Computed values

Formula	Symmetry	Theory	Result
Sr₂WO₅	C2/m, monoclinic	r2SCAN meta-GGA	volume per atom 13.5 A^3/atom
Rb3Mn2OsH9	R-3m	HSE06+D3	total magnetic moment per atom 0.00 μB per atom
Ba₂MgReO₆ (barium magnesium rhenium oxide)	Fm3̄m, cubic	DFT (PBE)	density 7.14 g/cm3; decomposition energy (negative if stable) -37 meV atom⁻¹; E_coh 5.64 eV atom⁻¹; density of states at the Fermi level 0.44 per eV per atom
P3N4H2Br7	Cm	r2SCAN+D4	density 3.13 g/cm3
ThTi₂O₆ (thorium titanate)	C2/m, monoclinic	r2SCAN meta-GGA	ε_elec from r2SCAN 5.06
MgAl₂S₄ (magnesium thioaluminate)	Pc, monoclinic	PBEsol, harmonic	lowest zone-centre optic phonon wavenumber calculated with PBEsol (negative when imaginary) 85 cm⁻¹; highest Γ-point phonon frequency without LO-TO splitting (PBEsol) 469 cm⁻¹; lowest phonon frequency at cell-doubling q-points (PBEsol, negative if imaginary) 57 cm⁻¹; most negative phonon frequency (PBEsol, 0 if no imaginary modes) 0 cm⁻¹; highest phonon frequency calculated with PBEsol 505 cm⁻¹; ⟨ωph⟩ from PBEsol 268 cm⁻¹
Ca₃Al₂Si₃O₁₂	Ia3̄d, cubic	DD-r2SCANH	calculated band-gap energy 8.98 eV
post-spinel NaV₂O₄	-	r2SCANh	density 4.52 g/cm3